- ScGe₂BiTe₅ (P3m1, No. 156), under biaxial strain of -3% in the (0001) plane: TASK m_h* (harmonic average over directions) 0.138 mₑ
- CsTlCu₂Br₄ (I222, No. 23): DFT (PBEsol) m_h* (harmonic average over directions) 2.371 mₑ, polycrystalline shear modulus in the Voigt-Reuss-Hill approximation 2.63 GPa, Young's modulus E in the Hill approximation 7.21 GPa, Voigt-Reuss-Hill Poisson ratio ν_VRH 0.369, longitudinal sound velocity v_l (polycrystalline) 1.609 km/s
- Pb₂Sn₂HgS₅ (Cm, No. 8), ε_biax = +1.5% in the (001) plane, all other strains zero: r2SCAN meta-GGA (remark: doubtful) m_h* (harmonic average over directions) 0.382 mₑ
- SnPtS₄ (Imma, No. 74): DFT (PBEsol) m_h* (harmonic average over directions) 0.636 mₑ
- PbPtO₃ (Cmcm, No. 63), using the BaPtO₃ cell parameters: GLLB-SC m_h* (harmonic average over directions) 0.924 mₑ
- ZnBH₅ (C2/c, No. 15): GLLB-SC (remark: doubtful) m_h* (harmonic average over directions) 2.121 mₑ
- CsK2TlCl4 (P2/m), +1.5% biaxial strain in the (010) plane, other dimensions held: DFT-LDA m_h* (harmonic average over directions) 1.468 mₑ, E_strained − E_unstrained 1.556 meV atom⁻¹, average in-plane normal stress (+ tensile, − compressive) 0.769 GPa
- open-framework Si (Si24) (Cmcm, No. 63): DFT (PBEsol) m_h* (harmonic average over directions) 0.294 mₑ [measured: Si (phase not stated): hole mass = 0.16 m_e (smallest effective mass)]
- BaTa₂Se₂S₄ (Cm, No. 8): DFT (PBEsol) m_h* (harmonic average over directions) 0.440 mₑ
- Pb₃Hf₂S₇ (I4/mmm, No. 139): SCAN+rVV10 m_h* (harmonic average over directions) 0.895 mₑ
- MgY2SiN4 (I-42m): WC m_h* (harmonic average over directions) 1.500 mₑ
- CaTiGe₂O₇ (C2, No. 5): BEEF-vdW (remark: doubtful) m_h* (harmonic average over directions) 2.417 mₑ
- ordered MgSe₀.₁₂₅Te₀.₈₇₅ (Pmm2, No. 25): DFT (PBEsol) m_h* (harmonic average over directions) 0.419 mₑ
- alpha-AgGaO₂, uniaxial strain ε = -0.8% along [0001]: TASK (remark: doubtful) m_h* (harmonic average over directions) 0.736 mₑ
- BaAgSeF (P4/nmm, No. 129): r2SCAN meta-GGA m_h* (harmonic average over directions) 0.719 mₑ, polycrystalline shear modulus in the Voigt-Reuss-Hill approximation 24.45 GPa, Young's modulus E in the Hill approximation 63.65 GPa, elastic constant C11 99.18 GPa, elastic constant C12 29.30 GPa
- C₄Te₆ (P2₁/c, No. 14): r²SCAN+D3(BJ) (remark: doubtful) m_h* (harmonic average over directions) 1.238 mₑ
- Nb₂Ir₂GaBi (I-42d, No. 122): r2SCAN meta-GGA (remark: doubtful) m_h* (harmonic average over directions) 0.533 mₑ
- YBO₃ (R-3c, No. 167): r2SCAN meta-GGA m_h* (harmonic average over directions) 1.710 mₑ, median energy of optical excitations 11.12 eV
- Na₃VSe₄ (Immm, No. 71): r2SCAN meta-GGA (remark: doubtful) m_h* (harmonic average over directions) 3.982 mₑ
- Li3NbS2Se2 (Cmm2): HSE06 hybrid DFT (remark: doubtful) m_h* (harmonic average over directions) 1.768 mₑ
- C4H8N2S2 (C2/c), at 4 GPa: r²SCAN+D3(BJ) (remark: doubtful) m_h* (harmonic average over directions) 2.893 mₑ
- YVSe₄ (I4₁/a, No. 88): revTPSS m_h* (harmonic average over directions) 1.154 mₑ
- CS₂ (P4₂/mnm, No. 136): rev-vdW-DF2 (remark: doubtful) m_h* (harmonic average over directions) 1.158 mₑ
- C₂₂H₂F₁₀O₂S₃ (P-1, No. 2): MS1 m_h* (harmonic average over directions) 6.781 mₑ